Computed values

Q: What does mTASK give for tetragonal NaAu₃ZrTe₄ (space group P4̄2m, tetragonal) (-2.4% biaxial strain in the (100) plane) (remark: doubtful)?
A: The mean electron effective mass is 1.09 m_e.

Task: estimate the r2SCAN+SOC result for Tl2WBr6 (space group Fm-3m).
Answer: density of states within about 0.2 eV of the Fermi level 0.974 states/eV per atom